{"formula": "Pd3Pt2V", "sg": "Cmmm", "xc": "r2SCAN meta-GGA", "average on-site plus induced spin moment μs per V [μB]": 1.39}
{"formula": "AlLa2NiO6", "sg": "C2/m", "xc": "r2SCAN+U", "average on-site plus induced spin moment μs per Ni [μB]": 1}
{"formula": "CdIrO6Sr2", "sg": "P21/c", "xc": "r2SCAN meta-GGA", "average on-site plus induced spin moment μs per Ir [μB]": 3}
{"formula": "CaO3Ru", "sg": "R-3", "xc": "r2SCAN meta-GGA", "average on-site plus induced spin moment μs per Ru [μB]": 1.67}